## rock-salt TiN (space group Fm-3m, cubic)
r²SCAN results
DOS within ~0.2 eV of EF: 0.414 states/eV per atom
Fermi-surface average of vF: 7.205 10⁵ m/s

## hexagonal TiMoAlC (space group P-6m2, hexagonal)
GGA-PBEsol results
E_f: -0.55 eV/atom

## hexagonal Ta2CP (space group P63/mmc, hexagonal)
PET-OMAD-S (machine-learned potential) results
E_f: -0.84 eV/atom

## rhombohedral ordered Mg0.5Zn0.5HfO3 (space group R3, rhombohedral)
GGA-PBEsol results
lowest optical phonon frequency at Γ (imaginary shown as negative): 113.6 cm⁻¹

## ZnSnN2 (space group R3m)
PET-MAD-S 1.6+D3(BJ) (machine-learned potential) results
V/N: 13.4 Å³ per atom

## SnGe2SiO8 (space group C2)
mBJ results
electron effective mass: 0.79 m0

## rhombohedral Ba3RhMn2O9 (space group R3m, rhombohedral)
PET-OMat-S (machine-learned potential) results
lowest optical phonon frequency at Γ (imaginary shown as negative): 70.40 cm⁻¹

## tetragonal FeCo3 (space group P4/mmm, tetragonal), biaxially strained by +2% in the (001) plane, cell otherwise fixed
GGA-PBEsol results
theoretical Eg: 0.00 eV

## trigonal ordered ZnS0.75Se0.25 (space group P3m1, trigonal), +0.5% biaxial strain parallel to (0001)
HSE06@PBE results
theoretical lowest direct bandgap: 2.731 eV

## cuprite Cu2O
PET-OMat-S (machine-learned potential) results
lowest optical phonon frequency at Γ (imaginary shown as negative): 42.61 cm⁻¹

## Cs4CdNi3F12 (space group R-3m)
WC results
magnetic moment per atom: 0.30 μB per atom

## monoclinic TaNbO5 (space group C2/m, monoclinic), [010] axis strained by -3.6%, remaining dimensions unchanged
GGA-PBEsol results
theoretical lowest direct bandgap: 2.408 eV

## rhombohedral LiCr3Ag4O8 (space group R-3m, rhombohedral)
PBE+U results
magnetic moment per atom: 0.47 μB per atom

## hexagonal SrAu5 (space group P6/mmm, hexagonal), [0001] axis strained by +1.5%, remaining dimensions unchanged
PW91 results
theoretical Eg: 0.00 eV

## Li4TeSeO8 (space group Amm2), -1.5% biaxial strain in the (001) plane
SCAN results
theoretical lowest direct bandgap: 2.970 eV

## BaSrHf2O6 (space group R3m), on the lattice of BaSrTi2O6
HSEsol results
theoretical lowest direct bandgap: 5.240 eV